Task: estimate the r2SCAN+rVV10 result for CuIn5Se8 (P-42m).
Answer: electron density of states mass 0.12 m_e, effective density of conduction states at 300 K 1e+18 per cm³, distance to the next conduction band 1.13 eV, hole mass 1.6 m_e, hole density of states mass 6.8 m_e and effective density of valence states at 300 K 4.5e+20 per cm³

Q: What does r²SCAN give for Li4SmDy3S8 (R-3m)?
A: The electron density of states mass is 0.98 m_e, the effective density of conduction states at 300 K is 2.4e+19 per cm³, the distance to the next conduction band is 0.00 eV, the hole mass is 0.96 m_e, the hole density of states mass is 2.7 m_e and the effective density of valence states at 300 K is 1.1e+20 per cm³.

Q: What does r2SCAN+rVV10 give for Np(HF₂)F₄ (C2/m)?
A: The electron density of states mass is 21 m_e, the effective density of conduction states at 300 K is 2.5e+21 per cm³, the distance to the next conduction band of its spin is 0.14 eV, the distance to the conduction bottom of the other spin is 0.44 eV, the hole density of states mass is 21 m_e and the effective density of valence states at 300 K is 2.5e+21 per cm³.

Q: What does r²SCAN give for Ru2SbAs3 (Pm)?
A: The electron density of states mass is 1.5 m_e, the effective density of conduction states at 300 K is 4.8e+19 per cm³, the distance to the next conduction band is 0.41 eV, the hole mass is 0.43 m_e, the hole density of states mass is 0.89 m_e and the effective density of valence states at 300 K is 2.1e+19 per cm³.

Q: What does r²SCAN give for CsB5O8 (Pnma)?
A: The electron density of states mass is 0.55 m_e, the effective density of conduction states at 300 K is 1e+19 per cm³, the distance to the next conduction band is 0.35 eV, the hole mass is 6.1 m_e, the hole density of states mass is 8.8 m_e and the effective density of valence states at 300 K is 6.6e+20 per cm³.

Q: What does r²SCAN give for CaAg₂GeF₈ (P2/m)?
A: The electron density of states mass is 0.58 m_e, the effective density of conduction states at 300 K is 1.1e+19 per cm³, the distance to the next conduction band is 3.25 eV, the hole mass is 13 m_e, the hole density of states mass is 17 m_e and the effective density of valence states at 300 K is 1.8e+21 per cm³.

Q: What does r²SCAN give for Fr₂CuF₆ (I4/mmm)?
A: The electron density of states mass is 5.2 m_e, the effective density of conduction states at 300 K is 2.9e+20 per cm³, the distance to the conduction bottom of the other spin is 0.53 eV, the hole mass is 42 m_e, the hole density of states mass is 16 m_e and the effective density of valence states at 300 K is 1.6e+21 per cm³.

Q: What does r²SCAN give for Rb₃BiO₃ (P2₁3)?
A: The electron density of states mass is 4.5 m_e, the effective density of conduction states at 300 K is 2.4e+20 per cm³, the distance to the next conduction band is 0.00 eV, the hole mass is 17 m_e, the hole density of states mass is 27 m_e and the effective density of valence states at 300 K is 3.6e+21 per cm³.

Task: estimate the r2SCAN+U result for Na₂CeYO₄ (P2/m).
Answer: electron density of states mass 1.3 m_e, effective density of conduction states at 300 K 3.7e+19 per cm³, distance to the next conduction band of its spin 0.15 eV, hole density of states mass 33 m_e and effective density of valence states at 300 K 4.8e+21 per cm³

Q: What does r2SCAN+rVV10 give for C₂H₂O₄Pb (P2₁2₁2₁)?
A: The electron density of states mass is 12 m_e, the effective density of conduction states at 300 K is 1.1e+21 per cm³, the distance to the next conduction band is 0.00 eV, the hole mass is 1.5 m_e, the hole density of states mass is 1.8 m_e and the effective density of valence states at 300 K is 6.1e+19 per cm³.

Task: estimate the r2SCAN+rVV10 result for RbAgThSe₃ (Cmcm).
Answer: electron density of states mass 1.2 m_e, effective density of conduction states at 300 K 3.4e+19 per cm³, distance to the next conduction band 0.00 eV, hole mass 0.99 m_e, hole density of states mass 1.6 m_e and effective density of valence states at 300 K 5e+19 per cm³

Task: estimate the r2SCAN+rVV10 result for CsH₂Br₃ (C2/c).
Answer: electron density of states mass 0.38 m_e, effective density of conduction states at 300 K 5.8e+18 per cm³, distance to the next conduction band 0.45 eV, hole mass 3.0 m_e, hole density of states mass 3.3 m_e and effective density of valence states at 300 K 1.5e+20 per cm³